First-principles data

InAlGa3BP6 [Cm] | HSE | formation energy -0.3 eV/atom
Pb3 S2 Sn2 Te3 [Cm] | GGA-PBEsol | formation energy -0.4 eV/atom
TiPd4 intermetallic [I4/m] | PET-OMAD-S (machine-learned potential) | formation energy -0.5 eV/atom
stannite Cu2HgGeTe4 [I-42m] | DFT-LDA (remark: doubtful: it includes the strain energy of another functional's geometry) | formation energy -0.1 eV/atom
fergusonite TbNbO4 | r²SCAN (remark: doubtful: it includes the strain energy of another functional's geometry) | formation energy -3.5 eV/atom
BaSr2Pd intermetallic [Cmcm] | r2SCAN-L (remark: doubtful: it includes the strain energy of another functional's geometry) | formation energy -0.3 eV/atom
ScAuIn [P-6m2] | r²SCAN | formation energy -0.7 eV/atom
Ag2 B1 Ga1 S4 [I-4] | r²SCAN | formation energy -0.5 eV/atom
ScBN2 [C2/m] | PET-OMAD-S (machine-learned potential) | formation energy -1.2 eV/atom
ScGaAl8N10 [Cm] | PET-MAD-S 1.6 (machine-learned potential) | formation energy -1.5 eV/atom
ordered Hf0.25Zr0.25Ti0.5FeIrGa [I-42m] | r²SCAN | formation energy -0.6 eV/atom
rubidium sodium arsenide (Rb2NaAs) [P6_3/mmc] | r2SCAN+D3(BJ) (remark: doubtful: it includes the strain energy of another functional's geometry) | formation energy -0.5 eV/atom